Computed values

PBE0-D3(BJ)//ωB97X-D3(BJ) predicts that the product complex of the gas-phase ligand exchange RhF6 + In(CH3)3 → Rh(CH3)F5 + In(CH3)2F (quartet) (remark: not checked against measurements) has an enthalpy at 298 K with respect to the infinitely separated reactants of -457.9 kJ/mol.

r2SCAN with semicore states gives an O atom (bonded to 3 Ga at 1.80 to 1.89 Å) in amorphous form of Ga2O3 (melt-quench model no. 7, without defects) (remark: such values missed their lab check; a learned potential made the glass) a ¹⁷O quadrupolar coupling constant C_Q of 6.76 MHz.

r2SCAN+rVV10 gives substitutional Ti at the W site in a freestanding 2H-WS2 monolayer under a compressive biaxial strain of 2% (remark: depends on the cell's size; such values missed their lab check) a (+/0) charge transition level above the VBM of -0.19 eV, a (+/0) charge transition level below the CBM of 2.30 eV and a (+1/0) charge transition level relative to the vacuum level of -6.06 eV.

RPBE//rev-vdW-DF2 predicts that the dissociation of SiH3Cl* into SiH2Cl* and H* on the Si-terminated TaSi2(10-12) surface precovered with 11.8 Si atoms/nm² (surface cell area 1.53 nm²) (remark: the reactant is unbound in this method, so this means little) has an intrinsic activation energy of the surface step, from the adsorbed reactant of 0.54 eV.

rev-vdW-DF2//r2SCAN+rVV10 gives the etch step (*C)3Si• + SF6(g) → (*C)3SiF + SF5(g) (the dangling bond taking F from SF6) on (0001) face of 4H-SiC with one hydrogen atom bonded to every surface silicon atom (0.98 nm² surface cell) (remark: r2SCAN+rVV10 missed its lab check on barriers; on the hexagonally stacked one of this polytype's two terraces; semilocal DFT tends to lower or remove radicals' barriers) an activation barrier relative to the adsorbed reactants of -0.08 eV, an E(TS) − E(separated reactants) of -0.23 eV, a backward activation energy E_a,b (adsorbed products as reference) of 2.42 eV and a largest forward energy span between any two states of the reaction profile, including desorption of 0.26 eV.

harmonic transition-state theory on rev-vdW-DF2 predicts that the reaction SiF2I2* → SiF2I* + I* on Si/Ti-terminated Ti5Si3(0001) (remark: this method missed its lab check on barriers; the program warned about an electronic state; it probably has a faster way to split) has a log10 of the backward rate constant in site⁻¹ s⁻¹ at 300 °C and unit coverages of -5.0 and a log10 of the reactive sticking probability at 300 °C of 0.0.

TASK on r2SCAN geometries gives cubic ZnS (F-43m) with Cl on 1.56% of the S sites (4.0×10²⁰ cm⁻³) (periodic array of neutral dopants, at the undoped r2SCAN lattice, no spin-orbit coupling) (remark: the same calculation in HSE06 missed its lab check) a calculated change in E_g with doping (host-like valence edge to host-like conduction edge) of -0.052 eV.

r2SCAN on HSE06 geometries predicts that the Co_Al defect in α-Al2O3 (charge -2, spin 1, about C3 symmetry, nucleus: Al with 6 O at 1.90 to 1.93 Å, 2.6 Å from the atom with the most spin) has a ²⁷Al nuclear quadrupole coupling constant (NQCC) of 0.98 MHz and an integrated spin magnetization in the atom's Voronoi volume of -0.003 electrons.

r2SCAN+rVV10 gives the band of the bend of OH bonded to Si (mixed with the motion of the slab's own bonds; the 3rd highest in wavenumber of 3 such; one mode per cell) at the reacting site after the step Ge-O-H* + HfCl4 → Ge-O-HfCl3* + HCl (earlier: GeCl4 binds at O-H and loses Cl as HCl, then H2O replaces the grafted group's Cl with OH, releasing HCl (three times)) on α-cristobalite SiO2(101) with a single-silanol density of 4.9 nm⁻² (cell area 1.6 nm²) (remark: the product may have lower forms; less sure, as it couples to atoms that were held) a portion of the band attributable to the stated motion of 72 %.

r2SCAN gives F on Se's site in Zn4SeS3 (space group P-43m) (an ordered alloy) a minimum F–Zn interatomic distance in charge state +1 of 2.07 Å, an off-centre displacement of the F atom at charge +1 of 0.44 Å, a minimum F–Zn interatomic distance in charge state -1 of 1.97 Å and an off-centre displacement of the F atom at charge -1 of 1.09 Å.

PBEsol ΔSCF on r2SCAN+rVV10 geometries gives a surface Zn atom (bonded to 5 O; 1.1 Å below the adsorbate-free surface's top heavy atom; one of 2 alike) beside intact adsorbed SiMe3(NMe2) on hydroxyl-terminated wurtzite ZnO(0001) with bridging OH at a surface density of 5.6 nm⁻² (0.92 nm⁻² coverage) (remark: its lab check passed, but had no case like this; the slab has an unscreened polarization field; the slab's own field lowers the top's lines by roughly 0.2 eV against the substrate's; a bond of the surface opens) a Zn 2p3/2 core-level shift with respect to the substrate line of 0.10 eV.

RPBE//rev-vdW-DF2 gives the reaction HCOOH* → CHOH* + O* on Mo(110) precovered with 1.7 C6H6 per nm² (1.75 nm² cell) (remark: not checked against measurements) an energy change of the surface reaction, each species adsorbed on its own of -1.08 eV.

RPBE//rev-vdW-DF2 gives the surface reaction CHCHCHCHCHCHO(ads) + O(ads) → CHCHCCHCHCHO(ads) + OH(ads) on Rh(100) an activation energy relative to the separately adsorbed reactants of 1.54 eV.

r2SCAN gives a P vacancy near the interface of Al2O3 on In-terminated InP(001) (2.0 Å into the InP from interface 1, the upper cation-terminated (001) face of InP against Al2O3, at a site bonded to 4 In, Fermi level at the VBM of InP, against black P) (remark: one site in one model; includes a wider rearrangement of the stack; a charge may be bound only by the small cell; not checked against measurements) an E_form(q = 0) of 1.90 eV.

r2SCAN predicts that a free-standing 1.13 nm thick (10-10) film of VSi2 (space group P6222) (17 atomic layers, both faces Si-terminated and cut 0.64 Å above the next Si layer) (remark: not checked against measurements; magnetic here, unlike the bulk, perhaps spuriously) has an energy per atom relative to the bulk crystal at 0 K (excess atoms referenced to diamond-structure Si) of 0.284 eV atom⁻¹ and an excess energy per unit nominal surface area at 0 K with diamond-structure silicon as the reference for surplus atoms of 2.06 J m-2.

r2SCAN predicts that an O atom (bonded to 3 Zn; 3.14 Å from the defect) at an O vacancy holding one H (charge +1; as H on metal; the missing O was bonded to 1 Ga and 3 Zn; nearest metals Zn at 1.8 Å, Zn at 1.9 Å, Zn at 2.8 Å, Ga at 3.0 Å and Zn at 3.2 Å) in Ga-Zn-O in the amorphous phase (Ga:Zn at. ratio 1:2) (remark: such values missed their lab check; a learned potential made the glass; includes a lasting rearrangement of the glass; the sign means little, as η is near 1) has a ¹⁷O quadrupolar coupling constant C_Q of -4.04 MHz and an asymmetry parameter of the nuclear quadrupole interaction of 0.99.

HSE06 ΔSCF predicts that a Si atom (bonded to 3 O at 1.69 to 1.75 Å and 1 Hf at 2.69 Å; 1.4 Å from the defect's centre; 0.6 Å into the amorphous SiO2 from the interface) at an O vacancy (charge -1; spin moment 1 μB; 0.6 Å into the amorphous SiO2 from the interface) in a stack of layer of (001)-oriented m-HfO2 with an amorphous SiO2 underlayer (remark: atoms' shifts narrowly missed their lab check; one small model of the interface; the mean of any spin-split line; the frozen core made Si's shifts 12% too large in test molecules) has a Si 2p CLS vs. the same atom with the defect absent of -1.71 eV.

LDA on r2SCAN+rVV10 geometries gives a free-standing La2O3 (0001) thin film of 6 cation layers (hexagonal, P-3m1) (indexed on a 3.9 × 3.9 × 6.1 Å cell, 2×2 cell, bare, doped with 1 Hf for La and 1 N for O per 53 Å² cell, dopants in the second cation layer) (remark: not checked against measurements) a solution energy (taking up monoclinic HfO2 and NH3 and giving off hexagonal La2O3 and H2O) of 3.370 eV per Hf and an E_vac offset change vs. undoped film (dopant-side face − far face) of 0.14 eV.

r2SCAN+rVV10//rev-vdW-DF2 predicts that CH2CH2OH(ads) on Ru(0001) (1.9 CH3C5H4/nm² preadsorbed) (surface cell area 1.59 nm²) (remark: the same calculation in rev-vdW-DF2 missed its lab check on clean surfaces) has an energy of formation from CH4(g), H2O(g) and H2(g) of 1.51 eV.

PBEsol on r2SCAN geometries gives Ta substituting for W in amorphous Ru46W28N26 (site-averaged) (remark: not checked against measurements; a learned potential made the glass; only 2 sites gave a value; sites were chosen for an easy hop of the host's atom) a defect-pair binding energy with a neighbouring V_W (positive: attractive, negative: repulsive) of -0.13 eV, a hopping barrier to a neighbouring vacant W site of 1.09 eV and an excess activation energy of vacancy-mediated hopping over W's own (hop barrier difference less vacancy binding) of -0.07 eV.

r2SCAN gives an In atom (bonded to 6 O; to 5 O without the defect; 2.55 Å from the defect) at interstitial H (charge +1; as a hydroxyl; nearest metals In at 2.3 Å, In at 2.6 Å, In at 2.7 Å, In at 2.9 Å and In at 3.3 Å) in amorphous multicomponent oxide with In, Ga and Zn cations in a mole ratio of 3:1:1 (remark: not checked against measurements; a learned potential made the glass; includes a lasting rearrangement of the glass; without the cell's charged background, about 0.2 eV higher per unit of positive charge; with the core hole its sign may differ) an initial-state contribution to the In 1s binding energy shift from the average over In atoms in the defect-free film of -0.60 eV and a defect-induced initial-state shift in the In 1s binding energy of the same atom of -0.17 eV.

r2SCAN on r2SCAN+rVV10 geometries gives reacted GaEt3 (split into C2H5Ga (on Ta), C2H5 (on Ta), C2H4 (on Ta) and H (on Ta)) on clean Ta(110) (0.81 nm⁻² coverage) (remark: other products may be lower) a WF after adsorption of 3.81 eV.

PBEsol gives ZnO:Be (8.33 cat%), layered hexagonal structure with the layers fixed flat (on a wurtzite-phase (0001) template at +2% epitaxial strain, single quasirandom Zn44Be4O48 supercell) (remark: not checked against measurements) a relative energy (wurtzite film = 0) of 165.8 meV per formula unit.

PBEsol on HSE06 geometries gives La on Hf's site next to W on Hf's site in HfZrO4 (space group Pc) (polar orthorhombic phase, Hf and Zr in alternate (001) planes, charge -1, spin 1, about C1 symmetry, nucleus: Zr with 7 O at 2.03 to 2.26 Å, 3.45 Å from the atom with the most spin) (remark: hardly checked against measurements for such a metal; the isotropic part lacks core polarization) a Zr-91 spin-dipolar hyperfine constant A_dip (A∥ = A_iso + 2A_dip) of -0.29 MHz.